According to r²SCAN, the (02-3) surface of Gd8Al7MoO24 (P-1) has a specific surface energy of 1.55 J m⁻².